Simulation summary

* dehydrated a-SiO2 (strained, exposed Si sites, 1.4 free OH nm⁻²), Si atom (in Cl5Si2; bonded to 3 Cl and Si) of reacted Si2Cl6 (split into Cl5Si2 (on O) and Cl (on Si)), coverage 0.69 per nm²: PBEsol ΔSCF on r²SCAN+rVV10 geometries (remark: not checked against measurements; one small patch, and a learned potential made the glass; the surface is metastable, as it has a lower form; other products may be lower) Si 2p3/2 CLS vs. the Si site with 3 Cl and one Si as bonded neighbors in gas-phase Si2Cl6 -0.51 eV